| formula | space group | method | remark | average electron effective mass [m₀] |
|---|---|---|---|---|
| monoclinic CdAg2GeSeS3 | Cm, no. 8 | r²SCAN | - | 0.14 |
| monoclinic Ga$_{3}$Bi$_{3}$TeSe$_{5}$ | Cm, no. 8 | r²SCAN | doubtful: the gap is so narrow that the bands may be inverted | 0.15 |
| Rb2CdBr4 | I4/mmm | r²SCAN | - | 0.44 |
| SrCaMgP2 | Cmc21 | GGA-PBEsol | - | 0.33 |
| trigonal Be$_{2}$HgZnTe$_{4}$ | P3m1, no. 156 | r²SCAN | - | 0.15 |
| triclinic Pd$_{2}$P$_{4}$S$_{5}$O$_{7}$ | P1, no. 1 | HSE | doubtful | 3.10 |
| orthorhombic ordered Sn$_{0.25}$Ge$_{0.125}$Si$_{0.625}$ | Pmm2, no. 25 | HISS | - | 0.27 |
| trigonal Be$_{2}$CdZnTe$_{4}$ | P3m1, no. 156 | r2SCAN+D3(BJ) | - | 0.37 |
| orthorhombic Cd$_{2}$AlNO$_{2}$ | Cmc2$_{1}$, no. 36 | PBEsol+D3(BJ) | - | 0.24 |
| rhombohedral Rb$_{4}$CdP$_{2}$ | R-3m, no. 166 | r²SCAN | - | 0.28 |
| rhombohedral CsGeF$_{3}$ | R3c, no. 161 | MVS | doubtful | 0.85 |
| tetragonal Cd$_{2}$SnSiAs$_{4}$ | I-4, no. 82 | HISS | - | 0.07 |
| tetragonal In$_{6}$P$_{5}$As | P-4m2, no. 115 | r²SCAN | - | 0.06 |
| tetragonal ScGa$_{2}$AlN$_{4}$ | P-4m2, no. 115 | LDA | - | 0.30 |
| rhombohedral ordered In$_{0.8}$Ga$_{0.2}$N | R3m, no. 160 | HSE | - | 0.07 |
| monoclinic In$_{2}$Al$_{2}$SSe$_{3}$ | Cm, no. 8 | LDA | doubtful | 0.41 |
| LiTiPdGa | F-43m | GGA-PBEsol | - | 2.44 |
| tetragonal Sc$_{2}$InYN$_{4}$ | P4mm, no. 99 | BEEF-vdW | - | 0.30 |
| CsRb2BiF6 | R3 | GGA-PBEsol | - | 1.40 |
| Mg2SnSiP4 | I-4 | GGA-PBEsol | doubtful | 0.59 |
| Ba2AuP | Fm-3m | TASK | - | 0.21 |
| tetragonal BaGaAlS$_{4}$ | P4/nbm, no. 125 | r2SCAN+D4 | - | 0.40 |
| trigonal MgZn$_{5}$Se$_{4}$Te$_{2}$ | P3m1, no. 156 | GGA-PBEsol | - | 0.11 |
| rhombohedral ScGaCO | R-3m, no. 166 | HSE | - | 0.65 |
| cubic MgHfF$_{6}$ | Fm-3m, no. 225 | r²SCAN | - | 0.62 |
| PbSi5C6 | P31m | mBEEF | - | 0.76 |
| orthorhombic MgCd$_{4}$SSe$_{4}$ | Imm2, no. 44 | GGA-PBEsol | - | 0.09 |
| orthorhombic ScRhZn$_{2}$Cd$_{2}$ | Imm2, no. 44 | GGA-PBEsol | doubtful: the gap is so narrow that the bands may be inverted | 1.04 |
| hexagonal CaAlBiO | P6$_{3}$mc, no. 186 | mBJ | - | 0.29 |
| tetragonal Ti$_{2}$Ir$_{2}$BiSb | P-4m2, no. 115 | optB88-vdW | doubtful | 0.69 |
| rhombohedral Cs$_{2}$AuF | R-3m, no. 166 | vdW-DF2 | - | 0.41 |
| Zn4Sn3GeN8 | P1 | TM | - | 0.08 |